Computed values

r²SCAN run on Fe2Ni7 [P-62m], +1.2% (10-10) biaxial strain finished: lattice constant c = 2.476 Å, density = 8.754 g/cm³, mean distance to the nearest neighbour = 2.391 Å, shortest distance from Fe to its first shell of neighbours = 2.356 Å, longest distance from Fe to its first shell of neighbours = 2.528 Å, strain normal to the (10-10) plane = -0.950 %
r²SCAN run on BaCaIn2Bi4 [Imma] finished: density = 7.731 g/cm³, mean distance to the nearest neighbour = 3.198 Å, lattice constant a = 7.066 Å, lattice constant b = 7.178 Å, lattice constant c = 21.05 Å, mean distance from the In site to its 8 nearest neighbours = 3.338 Å
PET-OMat-S (machine-learned potential) run on Ca8Rh [Fm-3m] finished: shear modulus (Hill average) = 8.55 GPa, Young's modulus (Hill average) = 22.21 GPa, elastic constant C11 = 25.06 GPa, elastic constant C12 = 15.07 GPa, elastic constant C44 = 12.25 GPa, Poisson's ratio (Hill average) = 0.299
r²SCAN run on CaV4O10 [Pmm2], opposite spins on successive (100) layers finished: density = 3.492 g/cm³, mean distance to the nearest neighbour = 1.776 Å
HISS run on PuIn2 [Fd-3m] finished: spin polarisation near the Fermi level = 70.50 %, largest spin moment on one atom = 5.445 μB
MACE-MPA-0 (machine-learned potential) run on VCrB4 [Pmma], on the lattice of VWB4 finished: shear modulus (Hill average) = 169.7 GPa, Young's modulus (Hill average) = 394.0 GPa, Poisson's ratio (Hill average) = 0.161, longitudinal speed of sound in a polycrystal = 9.291 km/s, transverse speed of sound in a polycrystal = 5.905 km/s, elastic Debye temperature = 954.2 K
LAK run on Pb3ZrSn2O9 [Cm] (remark: doubtful) finished: mean electron effective mass = 0.40 m_e
HSE run on CuGaTeS [Cc], +2% biaxial strain in the (001) plane, other dimensions held finished: calculated band gap = 1.5 eV
r²SCAN run on hexalithium uranate [R-3m], +1% (0001) biaxial strain (remark: without LO-TO splitting) finished: highest zone-center phonon frequency = 713 cm-1
GGA-PBEsol run on Zr4N5 [I4/m] finished: density of states within about 0.2 eV of the Fermi level = 0.187 states/eV per atom
r²SCAN run on NbPd9Au2 [I4/mmm] finished: volume = 16 Å³/atom
PET-OMat-S (machine-learned potential) run on V5CrFe4 [P4/mmm] finished: volume = 12 Å³/atom